DFT results

At the PBEsol level, randomly distributed Al vacancies in Ni5Al3 (Cmmm, #65) (17% of Al sites or 6.2 defects per 100 total sites, initial magnetic moments parallel) shows a typical distance from Al to the nearest Al of 2.75 Å, a typical distance from Al to the nearest Ni of 2.39 Å and a typical distance from Ni to the nearest Ni of 2.44 Å.
At the PBEsol level, randomly distributed Mg_Al substitutional defects in IrAl (Pm-3m, #221) (25.0 defects per 100 lattice sites, i.e. 50% of the Al sublattice) shows a typical distance from Al to the nearest Al of 3.04 Å, a typical distance from Al to the nearest Mg of 3.01 Å, a typical distance from Al to the nearest Ir of 2.56 Å, a typical distance from Mg to the nearest Mg of 2.99 Å, a typical distance from Mg to the nearest Ir of 2.62 Å and a typical distance from Ir to the nearest Ir of 2.94 Å.